Calculated properties

Formula & Space group & Theory & Remark & Formation energy from the elements [eV atom⁻¹] \\
\hline
trigonal Cs$_2$KNb$_3$O$_9$ & P3m1 & DFT (LDA) & doubtful: it includes the strain energy of another functional's geometry & -2.7 \\
SrLaIr4 & F-43m & hybrid DFT (HSE06) & - & -0.5 \\
triclinic Cd$_2$MgZn$_3$Se$_6$ & P1 & DFT (r2SCAN) & - & -0.9 \\
hexagonal Hf$_2$GaC & P6$_3$/mmc & optB88-vdW & - & -0.8 \\